HSE gives MgCdSnS3 in P3m1 (+1% biaxial strain in the (11-20) plane) a strain along the (11-20) plane normal of -0.854 %.